At the r²SCAN level, the (010) surface of BiCuPtS3 (space group P212121) (ending in BiCuPtS3 over BiCuPtS3) shows a surface energy of 0.71 J/m². According to r²SCAN, cubic Cu(110) surface (space group Fm-3m, #225) (top layer Cu, then Cu) has a surface energy of 1.84 J/m². Experiment gives Cu (Fm-3m) a mean surface energy of 1.725 J/m² (crystal-vapor). According to r²SCAN, orthorhombic PtZrGe(001) surface (space group Pnma, #62) (top layer Pt, then Ge) has a surface energy of 1.94 J/m². At the r2SCAN+U level, the (010) surface of beta-BiFeO3 (space group Pnma) (ending in half a plane of BiO over O) shows a surface energy of 0.90 J/m².